First-principles data

## gas-phase reaction SnCl4(PH3) → SnCl4 + PH3
PBE0-D3(BJ) results
d_reactant(Sn-P), leaving ligand: 2.870 angstrom
total Wiberg-Mayer bond order to the leaving ligand: 0.34
relaxed force constant of the dissociating bond: 18 N/m
q_Bader(LG), reactant (LG = leaving group): 0.15 e
electronic dissociation energy with fragments kept at their geometries in the reactant: 58 kJ mol⁻¹